crystal & case & theory & remark & mean bond distance around Sb [angstrom] & shortest nearest-neighbour bond length at Sb sites [angstrom] & effective coordination number of Sb & largest antimony shift from the ideal position [angstrom] & mean bond distance around Zn [angstrom] & shortest nearest-neighbour bond length at Zn sites [angstrom] \\
\hline
anatase TiO$_{2}$:Zn,Sb (4 Zn and 8 Sb at Ti sites, 12-formula-unit cell) & minimum-energy configuration among those examined, no residual stress, sp. gr. Cm & r²SCAN+rVV10 & not checked against measurements & 1.986 & 1.894 & 5.9 & 0.09 & 2.068 & 1.948 \\